Calculated properties

Mg4Hf4Cu3AgIn4 [P-43m] by r2SCAN -> volume 19.0 Å³/atom